Within PBEsol ΔSCF on r2SCAN+rVV10 geometries, a surface N atom (bonded to 2 Si, and to Si of the adsorbate; 0.3 Å below the adsorbate-free surface's top heavy atom) beside reacted trisilylamine (split into H6NSi3 (on N and Si) and 3 × H (on Si)) on bare β-Si3N4(0001) (coverage 0.67 per nm²) (remark: its lab check passed, but had no case like this; the surface is metastable, as it has a lower form; other products may be lower) is found to have a N 1s core-level binding energy (CLBE, from the surface's pre-adsorption vacuum level, aligned to one measured peak) of 403.64 eV and a XPS chemical shift of N 1s from the substrate component of 0.82 eV.
Within HSE06 ΔSCF on r2SCAN+rVV10 geometries, an N atom (bonded to 2 C and Sn; one of 2 alike) of intact adsorbed Sn(NMe2)4 on monoclinic ZrO2(-111) hydroxylated to 4.5 bridged OH groups/nm² (θ = 0.75 nm⁻²) (remark: its lab check passed, but had no case like this; a bond of the surface opens) is found to have a N 1s core-level binding energy (CLBE, from the surface's pre-adsorption vacuum level, aligned to one measured peak) of 402.12 eV.
Within PBEsol ΔSCF on r2SCAN+rVV10 geometries, an N atom (in C6H4N3; bonded to 2 N, and to Hf of the surface) of reacted benzotriazole (split into C6H4N3 (on Hf) and H (on O)) on pristine monoclinic HfO2(-111) (θ = 0.76 nm⁻²) (remark: its lab check passed, but had no case like this; other products may be lower) is found to have a N 1s core-level binding energy (CLBE, from the surface's pre-adsorption vacuum level, aligned to one measured peak) of 405.33 eV.
Within PBEsol ΔSCF on r2SCAN+rVV10 geometries, an N atom (in C2CoNO3; bonded to O and Co, and to Ir of the surface) of reacted Co(CO)3(NO) (split into C2CoNO3 (on Ir) and CO (on Ir)) on bare Ir(111) slab (θ = 0.98 nm⁻²) (remark: its lab check passed, but had no case like this; other products may be lower) is found to have a N 1s binding energy (referenced to the Fermi level, calibrated to one measured line) of 400.41 eV.
Within r2SCAN ΔSCF on r2SCAN+rVV10 geometries, an N atom (bonded to 2 C and Mo) of intact adsorbed Mo(NtBu)2(NMe2)2 on bare Ru(0001) slab (θ = 0.63 nm⁻²) (remark: its lab check passed, but had no case like this; partly dissociated, with a bond stretched by over 18%) is found to have a N 1s binding energy (referenced to the Fermi level, calibrated to one measured line) of 397.76 eV.
Within HSE06 ΔSCF on r2SCAN+rVV10 geometries, a surface N atom (bonded to 2 Al, and to Mo of the adsorbate; 0.2 Å above the adsorbate-free surface's top heavy atom) beside reacted MoF6 (split into F4Mo (on Al and N) and 2 × F (on Al)) on clean AlN(10-10) surface (θ = 1.08 nm⁻²) (remark: its lab check passed, but had no case like this; other products may be lower; less sure, as electrons probably drifted into a level that the hole pulls down) is found to have a N 1s core-level binding energy (CLBE, from the surface's pre-adsorption vacuum level, aligned to one measured peak) of 403.25 eV and a XPS chemical shift of N 1s from the substrate component of 2.13 eV.